Mo (Im-3m, #229), unsupported (110) film with a thickness of 2.9 nm, made, 13-atomic-layer slab, ordered N adsorption on the top side at a coverage of 7.1 × 10¹⁴ atoms/cm² by RPBE on rescaled r²SCAN geometries (remark: not checked against measurements) -> adsorption energy per N atom relative to ½ N₂ (negative = bound, no ZPE) -1.23 eV
gaseous RhCl, name: rhodium monochloride by ωB97X-D3(BJ) -> zero-point vibrational energy (ZPVE) 0.022 eV, vibrational constant ω_e 355 cm^-1
aqueous-phase conversion of [Ni(HSO₄)(H₂O)₅]⁺ to [Ni(SO₄)(H₂O)₅] with release of H⁺, ligand, in any protonation state: sulfate by ωB97M-V/SMD//B3LYP-D4 with no outer waters and a literature proton hydration energy (remark: this method missed its lab check; the method's mean absolute error on like measurements is 4.1 log units) -> pK_a at 25 °C -3.7, standard reaction free energy ΔG° at 25 °C -21.2 kJ/mol
Pca2_1 Hf₀.₅Zr₀.₅O₂ (001) slab in vacuum (6 cation layers), polar axis c, Hf and Zr in alternate planes, at +1.5% biaxial strain, with 1 × (OH⁻ added on the positive face and H⁺ added on the negative face) per 27 Å² cell by r²SCAN+rVV10 (remark: not checked against measurements) -> ECN of cation layer 1 from the P+ surface 5.5, ECN of cation layer 2 from the P+ surface 6.8, ECN of cation layer 3 from the P+ surface 6.7, ECN of cation layer 4 from the P+ surface 6.8, ECN of cation layer 5 from the P+ surface 6.5, ECN of cation layer 6 from the P+ surface 5.6
macedonite (PbTiO₃), Ru interstitial (Ruᵢ) by DD-RSH-CAM (remark: a lower state may be missing; this method missed its lab check on levels) -> ZPL position for electron capture by a center of charge +2 2.13 eV, d_FC (electron capture, initial charge state +2) 0.58 eV, ⟨ħω⟩ (e⁻ capture, initial q = +2) 47 meV, lower bound on the Huang–Rhys factor S for electron capture in charge state +2 12.4, classical electron capture barrier for charge state +2 1.04 eV, peak emission energy E_em for electron capture at charge +2 (if radiative) 1.55 eV
TiN(111) terminated by a full O overlayer where the next N plane would sit, with one H per three O, (dimethylamino)trimethylsilane adsorbed, A = 0.93 nm² per cell by RPBE//r²SCAN+rVV10 (remark: not checked against measurements) -> energy of molecular adsorption, with negative values meaning bound 0.05 eV
amorphous In-Ga-O with In:Ga = 1:1, Ga atom (neighbours O at 1.83, 1.85 and 1.89 Å; H at 1.64 Å; nearest metal In at 3.16 Å; 1.64 Å from the defect) at an O vacancy holding two H (charge 0; as two H on metals; the missing O was bonded to 1 In and 2 Ga; nearest metals Ga at 1.9 Å, Ga at 2.0 Å, In at 2.2 Å, In at 3.5 Å and Ga at 3.7 Å) by r²SCAN ΔSCF (remark: not checked against measurements; a learned potential made the glass) -> E_B(Ga 2p) − ⟨E_B(Ga 2p, defect-free film)⟩ 0.13 eV
otherwise H-covered Si(001)-2×1, band of the bend of SiH bonded to B and two Si (mixed with the rock of BH2 bonded to Ge and Si; one mode per cell) at the reacting site after the step BH3(g) → BH2* + H* (at the two atoms of one dimer (bare Si and bare Ge)), 2.4 nm² cell by r²SCAN+rVV10 (remark: not checked against measurements; this method's intensities are noisy on Si and Ge, and weak ones by twofold or more; the product may have lower forms) -> surface-normal component of the infrared intensity per cell 0.0 km/mol
hydroxyl-covered (0001) face of alpha-Al₂O₃ bearing 15.3 bridged OH groups per square nanometre, surface O atom (bonded to 2 Al, and to F of the adsorbate; accepting an H bond from O; 0.1 Å below the adsorbate-free surface's top heavy atom) beside reacted F2 (split into F (on O) and HF (with H from the slab, with no bond to the surface)), surface coverage 0.73 nm⁻² by r²SCAN+rVV10 (remark: other products may be lower) -> shortest O-Al bond distance 1.87 Å, largest bond length d(O–Al) 2.00 Å, surface–adsorbate O–F bond length 1.45 Å, r(H···A) as hydrogen-bond acceptor from O–H 2.03 Å
clean Cu(111), reaction HfCp(OMe)3 → C8H13HfO3* + H* (by C-H scission; HfCp(OMe)3 = (cyclopentadienyl)trimethoxohafnium), A = 0.88 nm² per cell by r²SCAN+rVV10 (remark: this method missed its lab check on barriers; crowded by its periodic images) -> E_a from the adsorbed state 1.17 eV, transition-state energy referenced to the reactants at infinite separation -0.17 eV
gaseous RhMeCl, name: chloro(methyl)rhodium by ωB97M-V//ωB97X-D3(BJ) -> multiplicity of the electronic ground state 2
hydroxylated monoclinic ZrO2(-111), with 4.5 bridging OH per nm², C atom (in C4H12NSi; bonded to 2 H, N and C; one of 2 alike) of the adsorbed product of the step O-H* + SiH2(NEt2)2 → O-SiH2(NEt2)* + HNEt2, coverage 0.75 per nm² by PBEsol ΔSCF on r²SCAN+rVV10 geometries (remark: its lab check passed, but had no case like this; the product may have lower forms) -> E_B(C 1s) (adsorbate-free surface E_vac = 0, calibrated to one experimental line) 290.68 eV